Within r²SCAN+rVV10, isolated Ir atom on defective free-standing ML 1T-SnS2 (one V_S, upper S sublayer) (adsorption site on approach from below) is found to have a total magnetic moment of 1 μB.

Within ωB97M(2)//PBE0-D3(BJ), the gas-phase reaction Ta(NtBu)(NEt2)3 → Ta(NtBu)(NEt2)2 + NEt2 (remark: not checked against measurements) is found to have a DH_298 (bond dissociation enthalpy) of 386.5 kJ/mol.